First-principles data

| formula | case | theory | remark | shortest bond from adsorbate C to surface Ru [Å] | C-H bond length within the adsorbate [Å] |
|---|---|---|---|---|---|
| CH adsorbed on Ru(0001) with an N precoverage of 3.9 nm⁻² | surface cell area 1.02 nm² | rev-vdW-DF2 | the search may have missed a lower arrangement of the layer | 2.00 | 1.10 |